Calculated properties

Cu1 In1 Sb1 (F4̄3m) was studied in rSCAN (remark: doubtful), where its DOS near E_F (about ±0.2 eV) equals 0.396 states/eV per atom and its average v_F equals 10.29 10⁵ m/s. Cu2 S1 Se3 Si1 Zn1 (Cm) was studied in WC, where its m_e* equals 0.10 m0. Au2Sc2SeS3 (Cm) was studied in DD-PBE0, where its computed lowest direct bandgap equals 2.393 eV. Ge4 Mg7 Zn1 (P4̄3m) was studied in LDA, where its softest optical mode frequency at q = 0 (negative if unstable) equals 92.01 cm^-1. Ga2 Mg3 O6 (R3m) was studied in TASK, where its m_e* equals 0.36 m0. CdZn3S3Te (P3m1) was studied in r2SCAN+rVV10, where its m_e* equals 0.16 m0. Within LDA, Se1 Te2 Y3 (P3̄m1) is found to have a mean atomic volume of 25.7 Å³/atom. Within HISS, bismuth(III) oxide (Bi₂O₃) (Fdd2) is found to have a computed band gap of 2.88 eV. As measured, Bi2O3 (α, monoclinic, P21/c) has a band gap of 2.8 eV. La1 Sn1 (Cmcm) was studied in r2SCAN, where its E_form equals -0.92 eV atom⁻¹. Al1 In1 Zr2 (I4̄m2) was studied in SCAN, where its DOS near E_F (about ±0.2 eV) equals 0.503 states/eV per atom and its average v_F equals 3.284 10⁵ m/s. Within LDA, Cu1 Mg1 P1 (F4̄3m) is found to have a mean atomic volume of 15.5 Å³/atom. RuAgZnSn (F-43m) was studied in OFR2, where its E_form equals 0.12 eV atom⁻¹. Ga1 Ni2 Si1 (P4/mmm) was studied in r2SCAN, where its resistivity–mean free path product in the basal plane equals 9.459 10⁻¹⁶ Ω m² and its ρ_0 × λ (∥ c) equals 16.46 10⁻¹⁶ Ω m². Au1 Mg1 Zn1 Zr1 (F4̄3m) was studied in PET-OMat-S (machine-learned potential), where its Hill-averaged shear modulus G_H equals 41.38 GPa, its Young's modulus (Voigt–Reuss–Hill average) equals 108.9 GPa, its C11 equals 130.4 GPa, its C12 equals 82.57 GPa, its C44 equals 59.68 GPa and its ν_H equals 0.316. Within r2SCAN, Ca4 Cl1 I1 N2 (R3̄m) is found to have a harmonic mean of the directional hole effective masses of 0.787 m0. Hf1 S10 Ti4 (C2/m) (+1.6% biaxial strain in the (001) plane, other dimensions held) was studied in HSE06, where its computed band gap equals 0.98 eV.